* PdNi₅Te₆Se₂ (R3m): MACE-MPA-0 (machine-learned potential) aggregate shear-wave velocity VS 1.767 km/s, elastic-constant Debye temperature TD 213.1 K
* TaNb14Rh (P4/mmm), neutral Nb vacancy (site 2 of 5), 32-atom cell: DFT-r2SCAN mean radial displacement of the defect's first coordination shell (positive outward) -0.091 Å, maximum displacement of a host atom from its unrelaxed position 0.094 Å